Calculated properties

(11-20)-oriented InGa3N2As2 surface (space group P3m1), film 9.1 angstroms in thickness
functional: HSE06
remark: doubtful: it includes the strain energy of another functional's geometry
surface energy: -0.30 J/m²